Calculated properties

bare Ru(0001) vs. a-SiO₂ (4.1 OH/nm²), initial uptake of tricarbonyl(trimethylenemethane)ruthenium after the inhibitor butylamine (100 Pa; a layer with a one-molecule gap in each cell wherever it stays), gas-phase precursor at a pressure of 10 Pa | transition-state theory on rev-vdW-DF2//r²SCAN+rVV10 (no better than guessing on published processes) (remark: this method missed its lab check on sticking probabilities; first steps on ideal surfaces, not a film's selectivity; one patch of a glass that a learned potential made; the limits are for a further step that takes 1 s or no time; the reference surface relaxed to a lower form; the slab has a lower form; this approach missed its lab check on selectivity; uptake on Ru(0001) may be too high) | lower bound on log10(r_uptake on Ru(0001) / r_uptake on SiO₂) at 250 °C: 7.9 | lower bound on log10(r_uptake on Ru(0001) / r_uptake on SiO₂) at 350 °C: 7.5 | upper limit of the common logarithm of the uptake rate on Ru(0001) divided by that on SiO₂, 250 °C: 10.3 | upper limit of the common logarithm of the uptake rate on Ru(0001) divided by that on SiO₂, 350 °C: 11.6